Simulation summary

| Formula | Space group | System | Method | Paramagnet's largest lasting local moment along one axis by DMFT [μB] | Largest instantaneous local moment along one axis by DMFT [μB] |
|---|---|---|---|---|---|
| LiMnAs | P4/nmm | double counting: fixed, kelvin: 600 | PBEsol+DMFT at 600 K with a fixed double counting, paramagnetic | 3.9 | 4.00 |
| CoB2O4 | C2/c | double counting: following, kelvin: 1200 | PBEsol+DMFT at 1200 K, paramagnetic | 2.9 | 2.91 |
| La4Fe3RuO12 | P-1 | double counting: fixed, kelvin: 600 | PBEsol+DMFT at 600 K with a fixed double counting, paramagnetic | 3.8 | 3.93 |
| YCr(BO3)2 | R-3 | double counting: following, kelvin: 1200 | PBEsol+DMFT at 1200 K, paramagnetic | 3.0 | 3.10 |